Computed values

[vdW-DF-cx] TaMo2S6 (Cm): density of states within about 0.2 eV of the Fermi energy = 0.301 states/eV per atom
[r²SCAN] ScGeO (P4/nmm): density of states within about 0.4 eV of the Fermi energy = 0.183 states/eV per atom